a-TiO2, reaction Ti-O + NH3 → Ti-NH2 + H-O of one molecule with one Ti-O bond, for one representative 2.02 Å Ti–O bond, attacked Ti coordinated by 6 O, leaving O by 3 Ti, at 109° and 129° to the breaking bond by PBE0-D3(BJ) on r2SCAN+rVV10 geometries (remark: the same calculation in r2SCAN+rVV10 missed its lab check on reaction energies; a learned potential made the glass; other bonds change too; the search is unsure in glasses with a metal; the attacked bond doesn't fully break) => product-state energy with the free molecule plus empty glass as the zero of energy (negative = more stable) 1.43 eV
additional H atom in a-Ta4N5, in one cell, at the most stable site, with nearby atoms N 1.03, N 1.99, Ta 2.63 Å away by DFT-r2SCAN (remark: a learned potential made the glass) => q_Bader(H) 0.45 e, rough estimate of the partial volume of hydrogen -0.7 Å^3, maximum atomic displacement in the host (occurring for N) 0.13 angstrom
KNbO3 perovskite, unstressed R3m structure by r2SCAN+rVV10 (remark: not checked against measurements; one mode may be slightly unstable) => effective coordination number of Nb 5.4, maximum atomic displacement of Nb relative to its ideal position 0.18 angstrom, maximum atomic displacement of O relative to its ideal position 0.01 angstrom
V_O–2H complex in low-density a-InGaZnO4 (5.53 g/cm³), averaged across sites by DFT-r2SCAN (remark: a learned potential made the glass; not checked against measurements; the RPA puts such levels lower in energy) => transition level (0/2+) below Ec -0.49 eV, depth of the ε(+2/0) transition level below the CBM, after any downhill hop at each charge -0.49 eV
Cl substituted on the Co site in the B20 CoSi(001)/O-terminated low-quartz SiO2(0001) coincidence interface, 1 solute per 1.54 nm², 8:7 surface unit cell match, twist angle 0°, SiO2 strain 2.9% and 1.8% by DFT-r2SCAN (remark: this method missed its lab check; an idealized interface, with no sites tried inside the SiO2; the partner has distorted; the host has moments that may be an artifact; the interface was relaxed in a higher electronic state; the fracture surfaces are metastable; the conductor would break within itself first; the bare oxygen-rich face may have a lower form) => Rice-Wang ΔW_sep per solute, solute retained on the cleaved CoSi surface (< 0 embrittling) -1.17 eV, segregation-induced change in W_sep per unit area (solute staying on the CoSi fracture surface) -0.12 J m-2
hydroxylated monoclinic HfO2(-111) with terminal and bridging OH densities of 2.3 and 2.3 nm⁻² respectively, band of the O-H stretch of hydrogen-bonded OH bonded to two Hf (one mode per cell) at the reacting site after the step O-H* + SiMe3(NMe2) → O-SiMe3* + HNMe2, cell area 1.3 nm² by rev-vdW-DF2 (remark: such values missed their lab check in r2SCAN+rVV10; the product may have lower forms) => harmonic frequency 3081 1/cm
reaction of HF(aq) with the low-k SiOCH model cluster Si(CH3)(OH)2-OH that cleaves the Si–O bond, plus 3 explicit H2O, etchant conc. 1 M, proceeding associatively by ωB97M-V/C-PCM//B3LYP-D4 (remark: this method missed its lab check; the change with temperature is unreliable) => log10(k_Eyring/s⁻¹) per bond at 80 °C with 1 mol/L etchant 0.1
one Zn atom on a free-standing graphene membrane from which one C atom has been removed by r2SCAN+rVV10 (remark: this method missed its lab check) => binding energy at the global-minimum site with respect to the free atom, positive if bound 1.60 eV, relative energy of the permeation transition state (reference: isolated atom) 0.03 eV, energy change on moving one Zn atom from the bulk to its most stable site 0.08 eV, energy change on moving one Zn atom from the bulk to the transition state for crossing the sheet 1.71 eV, relative energy of the deepest site (zero: adatom on pristine sheet) -1.46 eV, transition-state energy for passing through the sheet, relative to an adatom on the pristine sheet 0.17 eV
free-standing (010) slab of polar orthorhombic (Pca21) ZrO2 with 6 cation layers, polar c axis, coverage of 1 NH3 per 27 Å² on each face by r2SCAN+rVV10 (remark: not checked against measurements) => γ_surf (mean of both faces, relative to the crystal and free NH3 at 0 K) 1.14 J m-2, relative energy (references: bulk monoclinic P21/c and free NH3, 0 K) 353.6 meV per cation, energy of the parent bulk crystal relative to the bulk monoclinic (P21/c) phase 34.8 meV per cation, binding energy per adsorbed NH3 relative to the pristine film (negative for favorable binding) -1.590 eV
gaseous SnF2, name: tin difluoride by binary-encounter-Bethe (BEB) theory on Hartree-Fock orbitals with an ωB97M-V threshold => peak electron-impact total ionization cross section (TICS) 5.15 Å²
CH3CH2CH2/Mo(321) adsorption system by rev-vdW-DF2 (remark: this method missed its lab check) => formation energy ΔEf with respect to gaseous CH4 and H2 0.70 eV
ferroelectric lithium metaniobate, W dopant on a Li site by DFT-HSE06 => nearest-neighbour W–O distance, charge state +2 1.96 angstrom, W off-site displacement, q = +2 0.34 angstrom, nearest-neighbour W–O distance, charge state +1 1.97 angstrom, W off-site displacement, q = +1 0.39 angstrom, nearest-neighbour W–O distance, charge state 0 2.07 angstrom, W off-site displacement, q = 0 0.40 angstrom